Calculated properties

LiTiRhPb (F-43m) (+1% uniaxial strain along [001]) was studied in HSE06 hybrid DFT, where its calculated band gap equals 1.44 eV.
CdHfF$_{6}$ (Fm$\bar{3}$m) (P = 16 GPa) was studied in r2SCAN meta-GGA (remark: without LO-TO splitting), where its highest Γ-point phonon frequency equals 806 1/cm.